First-principles data

1. CsDyMgSe₃ in Cmcm: r2SCAN+rVV10 E_form -1.8 eV/atom
2. Co₂RhPt₂ in I4/mmm: r²SCAN E_form -0.1 eV/atom
3. LaEuZnTaO₆ in Pc: r²SCAN E_form -3.1 eV/atom
4. LiGaSn in P63mc: r²SCAN E_form -0.3 eV/atom
5. RhPt2 in Immm: r2SCAN+rVV10 E_form 0.0 eV/atom
6. Sr₃V₂Si₃O₁₂ in Ia-3d: r2SCAN+U E_form -3.1 eV/atom
7. OsC2O2IBr in Cc: r2SCAN+rVV10 E_form -0.6 eV/atom
8. La₂Ni₃PdSb₄ in Pccm: r²SCAN E_form -0.8 eV/atom